DFT results

GGA-PBEsol gives rhombohedral Zr4CN3 (R-3m) (at 6 GPa) a minimum optical phonon frequency ω_min at the Γ point (imaginary modes negative) of 132.5 cm^-1. r2SCAN meta-GGA predicts that rhombohedral barium calcium germanide BaCa3Ge8 (R32) (remark: without LO-TO splitting) has an ω_max(Γ) of 248 cm^-1.